DFT results

* dried a-SiO<sub>2</sub> with strained, exposed Si sites and 1.4 free OH/nm², SiH3Cl adsorbed, supercell area 1.45 nm², p<sub>gas</sub> = 10 Pa: transition-state theory on optB88-vdW//r2SCAN+rVV10 (remark: not checked against measurements; one patch of a glass that a learned potential made; the slab has a lower form) log10 of the equilibrium fractional coverage by the intact molecule, ignoring reactions (250 °C) -7.0